First-principles data

formula	system	theory	remark	result
β-Si$_3$N$_4$(0001) with 6.0 × 10¹⁴ NH$_2$/cm² and 6.0 × 10¹⁴ NH/cm²	etch step (*N)2(*NH)SiF + H2O(g) → (*N)2SiF(OH)···*NH2 (H2O adding across the Si-N back bond (to *NH); biaxially strained by -2%), 1.44 nm² cell	transition-state theory on HSE06-D3(BJ)//r2SCAN+rVV10 with a CCSD(T) cluster correction	r2SCAN+rVV10 missed its lab check on barriers	log10 of the rate of crossing the barrier in s⁻¹ (from the gas at 1 Torr, per free site, 25 °C) -24.8; log10 of the rate of crossing the barrier in s⁻¹ (from the gas at 1 Torr, per free site, 250 °C) -13.5; log10 of the rate of crossing the barrier in s⁻¹ (from the gas at 1 Torr, per free site, 600 °C) -7.4; log10 of the rate constant of crossing the barrier in s⁻¹ (from the adsorbed state, 25 °C) -21.1; log10 of the rate constant of crossing the barrier in s⁻¹ (from the adsorbed state, 250 °C) -7.4; log10 of the rate constant of crossing the barrier in s⁻¹ (from the adsorbed state, 600 °C) -0.2
gas-phase SeHCl fragmenting into SeH and atomic chlorine	-	CCSD(T)//ωB97X-D3(BJ)	not checked against measurements	bond dissociation energy at 0 K 2.45 eV
Σ3 [1-10] asymmetric tilt grain boundary with (7 7 -11)/(-5 -5 13) boundary planes in fcc Rh	-	RPBE	not checked against measurements	work of separation 3.22 J/m²
Si(111), with one Cl on each top Si atom, after replacing 0.9 Cl per nm² by F	removal of one surface atom as SiF(g), 1.15 nm² cell	rev-vdW-DF2//r2SCAN+rVV10	not checked against measurements; an upper bound	removal energy (at the easiest site found, with any ligands taken from the surface) 5.57 eV
Σ27 (115)[1-10] symmetric tilt grain boundary in diamond-cubic C	-	PBEsol	not checked against measurements; a lower structure may exist	grain boundary energy 2.597 J/m²
non-crystalline silicon oxycarbide containing 9 atom % C but no H (simulation cell Si$_{42}$C$_{10}$O$_{64}$)	one triplet O2 molecule, at one cell's bottleneck, in a ring of 12 Si, 1 C and 11 O atoms, centred 2.94 Å from the nearest atom of the undisturbed glass, closest contact O to O 2.63 Å, at the transition state	r2SCAN+rVV10	the glass is a bond-switching model; the search can miss sites where the gas takes an electron or reacts; the barrier is only a lower bound for its path	Bader charge of the molecule -0.03 e; share of the free molecule's spin that stays on it 0.99; bond length in the molecule 1.230 Å; largest displacement of an atom of the glass 0.13 Å; strain energy of the glass 0.05 eV
oxygen vacancy in an O-excess (1.8 nm⁻²) stack of amorphous SiO$_2$ between Mo(110) electrodes	7.7 Å from the electrode's outer plane at interface 2, in the amorphous SiO2, at a site bonded to 2 Si, 8.9×10¹³ per cm²	HSE06	one site in one model; includes a wider rearrangement of the stack; not checked against measurements	formation energy at the electrode's Fermi level (against O2 molecules) 5.25 eV; scavenging energy to move this site's O into the electrode (negative if favourable) (between the electrode's inner atoms) 4.64 eV
the gas-phase reaction AlMe(OH)2 → Al(OH)2 + Me	-	a collision-limit estimate on ωB97M-V//PBE0-D3(BJ)	not checked against measurements	log10 of an upper bound on the high-pressure rate constant in s⁻¹ (200 °C) -22.4; log10 of an upper bound on the high-pressure rate constant in s⁻¹ (300 °C) -15.4; log10 of an upper bound on the high-pressure rate constant in s⁻¹ (400 °C) -10.5
the (21-32) twin boundary in AlB2-type TiB2	-	r2SCAN	not checked against measurements	work of separation to the crystal's plain, relaxed faces 3.97 J/m²; work of cleaving the perfect crystal on the boundary's planes 7.59 J/m²
gas-phase DEA reaction WCl$_3$Br$_2$ + e⁻ → WCl$_2$Br$_2$⁻ + Cl	-	B2GP-PLYP-D3(BJ)//ωB97X-D3(BJ)	not checked against measurements	thermochemical threshold energy at 0 K 0.71 eV
TiO$_2$ in the rutile structure	(110) film strained 25% of the way to the lattice of MoO2, space group Imma	HSE06 on r2SCAN+rVV10 geometries	not checked against measurements	calculated band gap 3.44 eV
AlH(acac)* → AlH* + acac* on Mo(110)	acac: acetylacetonate	harmonic transition-state theory on RPBE//rev-vdW-DF2	DFT didn't follow the whole path	log10 of the forward rate constant in s⁻¹ (200 °C) 6.9; log10 of the forward rate constant in s⁻¹ (300 °C) 8.1; log10 of the forward rate constant in s⁻¹ (400 °C) 9.0; log10 of the backward rate constant in s⁻¹ (300 °C, per site at unit coverages) 8.4
electron attachment to an isolated Si$_2$H$_5$(NiPr$_2$) molecule with dissociation into neutral NiPr$_2$ and the Si$_2$H$_5$⁻ anion	parent molecule: (diisopropylamino)disilane	PBE0-D3(BJ)//ωB97X-D3(BJ)	not checked against measurements	thermochemical threshold energy at 0 K 1.70 eV
amorphous SiO2 with 4.1 OH per nm²	reaction [C2H2N3]* + Ru(EtCp)2 → EtCp* + [C2H2N3]Ru(EtCp) (Ru(EtCp)2 = bis(ethylcyclopentadienyl)ruthenium) at a full inhibitor layer of 1,2,4-triazole (bound by triazole + OH* → C2H2N3* + H2O; 3.4 per nm²), less one molecule per cell,, 1.45 nm² cell, gas at 10 Pa	transition-state theory on HSE06-D3(BJ)//r2SCAN+rVV10	not checked against measurements; a higher saddle may lie on the way; from a constrained structure, not a true saddle; one patch of a glass that a learned potential made; the by-product is still bonded; the slab has a lower form; with estimated vibrations	log10 of the net rate per site in s⁻¹, ignoring competing reactions (150 °C) -38.4; log10 of the net rate per site in s⁻¹, ignoring competing reactions (250 °C) -31.7; log10 of the net rate per site in s⁻¹, ignoring competing reactions (350 °C) -27.1
aqueous reaction in which Cl$_2$ oxidizes the germanium cluster model GeH(GeH$_3$)$_2$-H at its Ge–H bond	3 further explicit waters, etchant at 1 mol/L	LC-ωPBE-D3(BJ)/SMD//B3LYP-D4	this method missed its lab check	Gibbs energy of the reactant complex relative to the separated reactants (25 °C) 33.8 kJ/mol; Gibbs energy of the product complex relative to the separated reactants (25 °C) -285.2 kJ/mol
perovskite SrTiO$_3$ with 1 substitutional Ga_Ti and 1 interstitial H in 4 formula units	lowest arrangement found, stress-free, space group Pm, pseudocubic axes a ≤ b ≤ c, single domain at 0 K and fixed strain	PBEsol	the same calculation in r2SCAN+rVV10 missed its lab check; a very soft mode makes the permittivity uncertain along one axis; functionals disagree over twofold along one direction; the cell is polar, so this may be a frozen ferroelectric's response; omits the quantum motion that keeps real SrTiO3 non-polar	lowest principal static permittivity 61.5; middle principal static permittivity 77.0; highest principal static permittivity 325